{"formula": "VFe3", "sg": "Pm-3m", "case": "+0.5% uniaxial strain along [111]", "xc": "LDA", "remark": "doubtful", "net spin moment [μB per atom]": 0.83}
{"formula": "Cu2Sb-type MnAlGe", "sg": "P4/nmm", "case": "at 15 GPa", "expt.": "MnAlGe (Cu2Sb type, P4/nmm) at ambient pressure: saturation moment per atom = 0.567 μB (spontaneous moment)", "xc": "r²SCAN+rVV10", "net spin moment [μB per atom]": 0.72}
{"formula": "ErSBr", "sg": "Pmmn", "xc": "r²SCAN-L", "net spin moment [μB per atom]": 1.00}
{"formula": "MoCdF6", "sg": "R-3, #148", "xc": "PBEsol", "net spin moment [μB per atom]": 0.25}
{"formula": "Ir2Mn", "sg": "Cmmm, #65", "xc": "r²SCAN+rVV10", "net spin moment [μB per atom]": 0.91}
{"formula": "Fe2CaSi2", "sg": "I4/mmm, #139", "case": "+2% strain along [100], no Poisson relaxation", "xc": "SCAN+rVV10", "net spin moment [μB per atom]": 0.79}
{"formula": "BiNi4Mn4Sb3", "sg": "P-43m, #215", "xc": "r²SCAN", "net spin moment [μB per atom]": 1.36}
{"formula": "NiBa3O4", "sg": "R-3c, #167", "case": "+2.4% strain applied along the [11-20] axis", "xc": "TASK", "net spin moment [μB per atom]": 0.25}